According to DD-RSH-CAM, gold at an interstitial site (Au<sub>i</sub>) in c-boron phosphide (remark: a lower state may be missing; a charge may not be stable; this method missed its lab check on levels) has an emission FWHM at 300 K for hole capture in charge state 0 of 0.33 eV. At the DD-RSH-CAM level, a silver substitutional on aluminum (AgAl) in Al<sub>7</sub>BN<sub>8</sub> (Cm) (alloy with ordered site occupancy, 4b crystallographic site with 4 adjacent nitrogen atoms, 1.90 Å away on average) shows an emission bandwidth at 300 K for electron capture by a center of charge -1 of 0.58 eV. At the DFT-HSE06 level, Pb on Y's site in YAG (Y3Al5O12) (Ia-3d) (remark: a charge may not be stable; this method missed its lab check on levels) shows an emission bandwidth at 300 K for electron capture by a center of charge 0 of 0.70 eV. At the DD-RSH-CAM level, a platinum substitutional on zinc (PtZn) in MgZnO<sub>2</sub> (Pmc2<sub>1</sub>) (atomically ordered alloy) shows an emission FWHM at 300 K for hole capture in charge state 0 of 0.76 eV. According to DFT-HSE06, tungsten at an interstitial site (W<sub>i</sub>) in ζ-niobium(V) oxide (remark: a lower state may be missing; an unsure finite-size correction; a charge may not be stable; the guest may have taken a host atom's site; this method missed its lab check on levels) has an emission FWHM at 300 K for hole capture in charge state +5 of 0.79 eV. At the DFT-HSE06 level, Cu on Si's site in 4H-SiC (P63mc) (on the 2b site with 4 C neighbours at a mean 1.89 Å) (remark: this method missed its lab check on levels) shows an emission FWHM at 300 K for hole capture in charge state -2 of 0.37 eV. According to DFT-HSE06, an indium substitutional on cadmium (InCd) in Mg<sub>3</sub>CdTe<sub>4</sub> (P-43m) (atomically ordered alloy) (remark: a charge may not be stable; this method missed its lab check on levels) has an emission FWHM at 300 K for hole capture in charge state 0 of 0.38 eV. At the DD-RSH-CAM level, a strontium substitutional on scandium (SrSc) in ScAl<sub>7</sub>N<sub>8</sub> (Cm) (atomically ordered alloy) (remark: this method missed its lab check on levels) shows an emission bandwidth at 300 K for electron capture by a center of charge 0 of 0.65 eV. At the DD-RSH-CAM level, molybdenum at an interstitial site (Mo<sub>i</sub>) in rhombohedral BTO (remark: a lower state may be missing; a charge may not be stable; the guest may have taken a host atom's site; this method missed its lab check on levels) shows an emission FWHM at 300 K for hole capture in charge state +4 of 0.72 eV. According to DFT-HSE06, a vanadium substitutional on zirconium in zirconium silicate (I4<sub>1</sub>/amd) (remark: this method missed its lab check on levels) has an emission bandwidth at 300 K for electron capture by a center of charge 0 of 0.77 eV. At the DFT-HSE06 level, a vanadium substitutional on aluminum in rhombohedral LAO (R-3c) (remark: this method missed its lab check on levels) shows an emission bandwidth at 300 K for electron capture by a center of charge +1 of 0.73 eV.